Crystal & Symmetry & System & Method & Calculated maximum gap around the Fermi energy [eV] & Calculated energy gap between occupied and unoccupied states [eV] & lab value \\
\hline
ZnSnO$_3$ & R32 & neutral zinc self-interstitial, 40-atom simulation cell & DFT (LDA) & 0.885 & 0.000 & ZnSnO3 (phase not stated): band gap 3.5 eV (1e+20 carriers per cm³) \\
PbSnSTe & P-1 & - & DFT-HSE06 & 0.397 & 0.397 & - \\